Compound; Symmetry; Theory; Remark; Maximum zone-center phonon frequency (no LO-TO splitting) [1/cm]
ScInO3; Cm; r2SCAN meta-GGA; without LO-TO splitting; 667
CaGa2P2; P63/mmc; WC; without LO-TO splitting; 328
MoVN2; P4/mmm; DFT (PBEsol); without LO-TO splitting; 485
PbTiBa₂O₆; Fm-3m; SevenNet-l3i5 (machine-learned potential); without LO-TO splitting; 687